Simulation summary

Crystal; Symmetry; Case; Theory; ΔEf [eV per atom]
NiCu4P2; Cmcm; -; r2SCAN+rVV10; -0.18
Cu(OH)Br; Pbca; -; r2SCAN+rVV10; -0.76
Ti7B3; C2/m; -; r2SCAN; -0.49
YScSe3; Pnma; -; r2SCAN; -2.06
Zr6Ta2NbC2N7; R3m; -; r2SCAN; -1.56
Ti8O13; R-3; -; r2SCAN+U; -3.17
TaPt; Pmma; -; r2SCAN; -0.67
In2GeTe4; P6_3/mmc; -; r2SCAN+rVV10; -0.21
NbMoSn2; I4/mmm; -; r2SCAN; 0.03
Fe2PdSb6; Pnnm; -; r2SCAN+rVV10; -0.10
BeAl36F37; P3; non-spin-polarized; r2SCAN; -2.54
PtOF2; Pbcn; -; r2SCAN+rVV10; -1.12